Calculated properties

Q: What does PBEsol give for ordered TiSi0.5Ge0.5 (Pmmm) (remark: without LO-TO splitting)?
A: The ω_max(Γ) is 368 cm^-1.

Q: What does PBEsol give for cadmium telluride (CdTe) (uniaxial strain ε = -0.5% along [111])?
A: The lattice parameter a is 6.489 angstrom, the ρ_calc is 5.836 g cm⁻³, the mean nearest-neighbour distance is 2.808 angstrom, the shortest bond length from Cd to its first coordination sphere is 2.808 angstrom, the longest Cd–neighbour distance in the first coordination sphere is 2.810 angstrom and the avg. transverse strain εT is 0.151 %.
As measured, unstrained CdTe (F-43m) has a density of 5.86 g/cm³ (300 K). As measured, unstrained CdTe (cubic, F-43m) has a = 6.477 Å.